Computed values

Task: estimate the PBEsol ΔSCF on r²SCAN+rVV10 geometries result for a C atom (in a molecule with no bond to the surface; bonded to 3 H and O; one of 3 alike) of intact adsorbed Si(nPr)(OMe)3 on a-SiO2 (4.1 Si-CH3/nm²) (adsorbate coverage of 0.69 per nm²) (remark: not checked against measurements; one small patch, and a learned potential made the glass).
Answer: core-level C 1s binding-energy shift (relative to C bonded to 3 H and O in gaseous Si(nPr)(OMe)3) -0.71 eV

Q: What does rev-vdW-DF2 give for an adlayer of IrCp on Al/Ir-terminated IrAl(110) (1.02 nm² cell) (remark: not checked against measurements)?
A: The mean energy of formation per adsorbate from Ir(s), CH4(g) and H2(g) at 1.0 per nm² is 5.40 eV, the mean energy of formation per adsorbate from Ir(s), CH4(g) and H2(g) at 2.0 per nm² is 5.51 eV, the mean energy of formation per adsorbate from Ir(s), CH4(g) and H2(g) at 2.9 per nm² is 5.53 eV and the mean energy of formation per adsorbate from Ir(s), CH4(g) and H2(g) at 3.9 per nm² is 5.60 eV.

Task: estimate the PBEsol on rescaled r²SCAN geometries result for a freestanding (100) thin film (t = 0.43 nm) of Mo2N (I4_1/amd) (2-layer slab).
Answer: N(EF) 0.957 states/(eV atom)

Task: estimate the LAK on r²SCAN geometries result for a hydroxyl's H at an O vacancy holding two H (charge +2) in amorphous oxide with a metal composition of In:Ga:Zn = 5:1:6 (remark: such values missed their lab check, which had only other elements; a learned potential made the glass; some sites include a lasting rearrangement of the glass).
Answer: arithmetic mean of the ²H C_Q magnitudes at 4 sites 0.151 MHz, ²H quadrupole coupling e²qQ/h (C_Q), smallest magnitude among 4 sites 0.106 MHz, upper end of the range of ²H C_Q magnitudes at 4 sites 0.177 MHz and 1σ scatter of absolute ²H C_Q values over 4 sites 0.031 MHz

Q: What does one-shot HSE06 on r²SCAN+rVV10 orbitals and geometries give for a freestanding (111)-oriented film of cubic HfO2 (P-43m, 4 cation layers thick) (uncovered surfaces, symmetry kept fixed) (remark: not checked against measurements)?
A: The bulk energy of the parent phase with respect to monoclinic P21/c bulk is 184.8 meV per cation.

Q: What does LAK + Boltzmann transport with a constant mean free path give for NiAs-type SnCu (P6_3/mmc) (at the r2SCAN equilibrium geometry) (remark: the same calculation in r2SCAN missed its lab check)?
A: The low-field ordinary Hall constant at 295 K for a field applied along the a direction (positive if hole-like) is -0.201 ×10⁻¹⁰ m³/C, the low-field ordinary Hall coefficient RH at 295 K for B ∥ c is -0.833 ×10⁻¹⁰ m³/C and the direction-averaged ordinary low-field Hall coefficient RH at 295 K (negative for electrons) is -0.412 ×10⁻¹⁰ m³/C.

Q: What does LAK on r²SCAN geometries give for a Ga atom (with a share of the trapped electrons; neighbours O at 1.90, 1.95 and 1.95 Å; nearest metal In at 2.92 Å; 1.5 Å from the defect) at an O vacancy (charge 0; the missing O was bonded to 1 In, 1 Ga and 2 Zn; nearest metals Ga at 1.5 Å, In at 1.9 Å, Zn at 2.2 Å, Zn at 2.5 Å and In at 3.5 Å) in a-InGaZnO4 model prepared by cooling at 270 K/ps (remark: such values missed their lab check; a learned potential made the glass)?
A: The ⁷¹Ga C_Q is 13.5 MHz and the EFG asymmetry parameter η is 0.66.

Q: What does PBEsol + Landauer transport give for oxygen at the (001) twist boundary (Σ5) of fcc copper (at interstitial sites, 1.56 atoms nm⁻² of solute) (remark: the same calculation in r2SCAN missed its lab check on pure metals' clean boundaries; may not be converged)?
A: The impurity-induced excess boundary resistance (resistance × area) is 0.124 fΩ m², the area-specific resistance is 0.285 fΩ m², the mean reflection coefficient for electrons is 24.0 % and the Landauer G/A is 0.8432 ×10¹⁵ S/m².

Q: What does transition-state theory on r²SCAN+rVV10 give for the reaction H* + H* → H2(g) (recombinative desorption) at neighbouring atoms of two dimers in one row (Si-H and Si-H) on otherwise clean Si(001)-2×1, calculated in a cell of four dimers (1.18 nm² cell) (remark: this method missed its lab check on barriers; a bare dimer is flat rather than buckled in some state; a state with two lone dangling bonds may have a lower, spin-polarized form; an unconfirmed saddle)?
A: The log10 of the rate coefficient for crossing the barrier, in s⁻¹, at 400 °C is -2.3, the log10 of the rate coefficient for crossing the barrier, in s⁻¹, at 600 °C is 1.5, the log10 of the rate coefficient for crossing the barrier, in s⁻¹, at 800 °C is 4.0 and the log10 of the rate coefficient for crossing the barrier, in s⁻¹, at 1000 °C is 5.6.

Q: What does rev-vdW-DF2 give for substitutional Sc at the Si site 0.3 Å below the Ni/Si-terminated NiSi(111) surface (b < a < c setting) (remark: this method missed its lab check on pure metals)?
A: The substitution energy E_sub (Sc on the Si site, elemental solid reference states) is -1.00 eV and the segregation energy E_seg with respect to the same type of site at a depth of 4.9 Å (negative if this site is favoured) is -1.05 eV.

Q: What does r²SCAN+rVV10 give for a full inhibitor layer of HCOOH (bound by HCOOH → CHO2* + ½ H2) on bare Ru(0001) slab (surface cell area 1.57 nm², 7.6 molecules nm⁻²)?
A: The Φ is 3.60 eV.

Q: What does LDA on r²SCAN+rVV10 geometries give for a ferroelectric o-phase (Pca21) Hf0.5Zr0.5O2 (001) layer between two grounded Mo (110) contacts (8 cation planes thick, ordered alloy, bcc Mo strained to fit the film, abrupt single-domain model, polarization counted from cubic fluorite, with 1 O added for each outermost cation at its top interface) (remark: not checked against measurements; such voltages were far off in lab checks, mostly with the wrong sign)?
A: The built-in potential Vbi (n-type Schottky barrier at the top electrode minus that at the bottom, at D = 0) is 0.25 V.